CsKClI (space group P4/mmm) / RPBE+D3(BJ) (remark: doubtful: it includes the strain energy of another functional's geometry) / mixing energy relative to K2ClI and Cs2ClI in the P4/mmm structure: 78.29 meV atom⁻¹